First-principles data

| compound | system | method | remark | ⁶⁷Zn quadrupolar coupling constant C_Q [MHz] |
|---|---|---|---|---|
| amorphous InGaZnO4 | Zn atom (bonded to 4 O at 1.99 to 2.03 Å), defect-free, quenched sample 7 | LAK on r2SCAN geometries | such values missed their lab check; a learned potential made the glass | -13.5 |